DFT results

[Stillinger-Weber (force field)] CdHg2Se3 (Cmc2_1): transverse speed of sound in a polycrystal = 1.741 km/s, elastic Debye temperature = 190.9 K
[DFT (PBEsol)] W3MoCrN5 (P3m1), Ta_W center (site 2 of 3), 1-in-12 replacement: density of states within about 0.4 eV of the Fermi level = 0.605 states/eV per atom
[r2SCAN meta-GGA] Zn3Se2Te (I-4m2), P_Se center, 1-in-10 replacement: lattice constant a = 4.098 Å, lattice constant c = 17.41 Å, mean distance from the doped site to its 4 nearest neighbours = 2.311 Å, change in volume per atom = -1.010 %
[DFT (PBEsol)] Ti2PtNiAl2 (P-6m2), (11-20) surface, 4.3 Å thick: surface energy = 2.00 J/m2